Rb₂GeB₄O₉ (P2₁, #4); r2SCAN; mean Bader basin volume (Rb): 27.6 Å³; mean Bader basin volume (Ge): 7.5 Å³; mean Bader basin volume (B): 1.4 Å³; mean Bader basin volume (O): 16.0 Å³
La₂RhPt₇Ge (Amm2, #38); r2SCAN; mean Bader basin volume (La): 20.1 Å³; mean Bader basin volume (Rh): 18.7 Å³; mean Bader basin volume (Pt): 19.3 Å³; mean Bader basin volume (Ge): 13.8 Å³
KAgBiCl₅ (C2/c, #15); r2SCAN+rVV10; mean Bader basin volume (K): 22.4 Å³; mean Bader basin volume (Ag): 24.1 Å³; mean Bader basin volume (Bi): 20.5 Å³; mean Bader basin volume (Cl): 33.4 Å³
RaLa₂CoS₅ (I4/mcm, #140); r2SCAN; mean Bader basin volume (Ra): 29.5 Å³; mean Bader basin volume (La): 20.4 Å³; mean Bader basin volume (Co): 12.7 Å³; mean Bader basin volume (S): 27.6 Å³
La₄SiPS₂ (P2/m, #10); r2SCAN+rVV10; mean Bader basin volume (La): 22.9 Å³; mean Bader basin volume (Si): 34.4 Å³; mean Bader basin volume (P): 32.3 Å³; mean Bader basin volume (S): 30.0 Å³
Zr6FeAl2H10 (P-62c); r2SCAN; mean Bader basin volume (Zr): 14.8 Å³; mean Bader basin volume (Fe): 11.9 Å³; mean Bader basin volume (Al): 23.3 Å³; mean Bader basin volume (H): 5.5 Å³
BaMg2NiZn (P4/mmm); r2SCAN; mean Bader basin volume (Ba): 30.4 Å³; mean Bader basin volume (Mg): 11.8 Å³; mean Bader basin volume (Ni): 40.1 Å³; mean Bader basin volume (Zn): 25.4 Å³
TlSrUCl6 (P-31c); r2SCAN+U; mean Bader basin volume (Tl): 34.7 Å³; mean Bader basin volume (Sr): 19.2 Å³; mean Bader basin volume (U): 22.0 Å³; mean Bader basin volume (Cl): 37.8 Å³
C₁₁H₁₅AgCl₂N₂O₆S (P2₁, #4); r2SCAN+rVV10; mean Bader basin volume (Ag): 21.7 Å³; mean Bader basin volume (C): 10.3 Å³; mean Bader basin volume (O): 17.6 Å³; mean Bader basin volume (N): 14.4 Å³; mean Bader basin volume (H): 4.0 Å³; mean Bader basin volume (S): 5.1 Å³
HfGa₂ (Imma, #74); r2SCAN; mean Bader basin volume (Hf): 15.6 Å³; mean Bader basin volume (Ga): 17.7 Å³
Rb2NaInO3 (Cmme); r2SCAN; mean Bader basin volume (Rb): 26.3 Å³; mean Bader basin volume (Na): 9.4 Å³; mean Bader basin volume (In): 15.0 Å³; mean Bader basin volume (O): 19.5 Å³
Sr₂Pt₅B₄ (C2/m, #12); r2SCAN; mean Bader basin volume (Sr): 17.5 Å³; mean Bader basin volume (Pt): 20.4 Å³; mean Bader basin volume (B): 8.3 Å³
C15H14Br2O4 (P-1); r2SCAN+rVV10; mean Bader basin volume (C): 8.6 Å³; mean Bader basin volume (H): 6.6 Å³; mean Bader basin volume (O): 15.0 Å³; mean Bader basin volume (Br): 34.5 Å³
PbMn₃(BO₃)₄ (R32, #155); r2SCAN+U; mean Bader basin volume (Pb): 18.6 Å³; mean Bader basin volume (Mn): 7.6 Å³; mean Bader basin volume (B): 1.5 Å³; mean Bader basin volume (O): 13.0 Å³
Sc₄Pd₂In₅ (P2/m, #10); r2SCAN; mean Bader basin volume (Sc): 12.1 Å³; mean Bader basin volume (Pd): 23.4 Å³; mean Bader basin volume (In): 27.9 Å³
YFe₂SiP (I4mm, #107); r2SCAN; mean Bader basin volume (Y): 14.3 Å³; mean Bader basin volume (Fe): 12.5 Å³; mean Bader basin volume (Si): 16.1 Å³; mean Bader basin volume (P): 18.6 Å³
Pd3Se (Immm); r2SCAN; mean Bader basin volume (Pd): 15.7 Å³; mean Bader basin volume (Se): 15.8 Å³
Zr₃Pd₄In₂ (P3̄m1, #164); r2SCAN; mean Bader basin volume (Zr): 14.8 Å³; mean Bader basin volume (Pd): 20.6 Å³; mean Bader basin volume (In): 19.1 Å³
MgRh₆Ge₄ (P6̄m2, #187); r2SCAN; mean Bader basin volume (Mg): 6.6 Å³; mean Bader basin volume (Rh): 17.4 Å³; mean Bader basin volume (Ge): 13.7 Å³
ScNi₂As₂ (P4/nmm, #129); r2SCAN; mean Bader basin volume (Sc): 11.7 Å³; mean Bader basin volume (Ni): 13.1 Å³; mean Bader basin volume (As): 18.6 Å³
hexagonal gadolinium trichloride; r2SCAN; mean Bader basin volume (Gd): 15.7 Å³; mean Bader basin volume (Cl): 26.3 Å³
AgI₃O₈ (Pnc2, #30); r2SCAN; mean Bader basin volume (Ag): 20.3 Å³; mean Bader basin volume (I): 16.3 Å³; mean Bader basin volume (O): 15.7 Å³
V₄GeC₂S (P6̄m2, #187); r2SCAN; mean Bader basin volume (V): 8.6 Å³; mean Bader basin volume (Ge): 18.9 Å³; mean Bader basin volume (C): 11.0 Å³; mean Bader basin volume (S): 16.5 Å³
FeCoNi₃ (Cmcm, #63); r2SCAN; mean Bader basin volume (Fe): 10.2 Å³; mean Bader basin volume (Co): 10.7 Å³; mean Bader basin volume (Ni): 11.1 Å³
TiPd₄Cu₅ (P1̄, #2); r2SCAN; mean Bader basin volume (Ti): 9.3 Å³; mean Bader basin volume (Pd): 16.2 Å³; mean Bader basin volume (Cu): 11.7 Å³
Cu₂As₄S₃Cl₂ (P2₁/m, #11); r2SCAN+rVV10; mean Bader basin volume (Cu): 13.2 Å³; mean Bader basin volume (As): 23.5 Å³; mean Bader basin volume (S): 22.9 Å³; mean Bader basin volume (Cl): 27.3 Å³
Ba₃AgAu₂ (Cmmm, #65); r2SCAN; mean Bader basin volume (Ba): 28.1 Å³; mean Bader basin volume (Ag): 35.2 Å³; mean Bader basin volume (Au): 37.0 Å³
V₇Mo (R3̄m, #166); r2SCAN; mean Bader basin volume (V): 12.9 Å³; mean Bader basin volume (Mo): 18.8 Å³
LuCo(CO3)2 (R-3); r2SCAN+U; mean Bader basin volume (Lu): 12.0 Å³; mean Bader basin volume (Co): 12.3 Å³; mean Bader basin volume (C): 3.0 Å³; mean Bader basin volume (O): 12.8 Å³
Mn7FeO10Cl3 (Fm-3m); r2SCAN+U; mean Bader basin volume (Mn): 9.2 Å³; mean Bader basin volume (Fe): 7.7 Å³; mean Bader basin volume (O): 12.9 Å³; mean Bader basin volume (Cl): 27.7 Å³
Co₃Ni₇ (Amm2, #38); r2SCAN; mean Bader basin volume (Co): 10.4 Å³; mean Bader basin volume (Ni): 10.7 Å³
CsK(NO3)2 (C2/c); r2SCAN; mean Bader basin volume (Cs): 35.6 Å³; mean Bader basin volume (K): 20.2 Å³; mean Bader basin volume (N): 6.1 Å³; mean Bader basin volume (O): 17.2 Å³